crystal	symmetry	case	functional	remark	transition-state solution energy of Os, highest saddle, vs. elemental bulk Os [eV]
TaN	P-62m	Osᵢ diffusion	PBEsol on r²SCAN geometries	not checked against measurements; may not be converged with the cell's size	11.28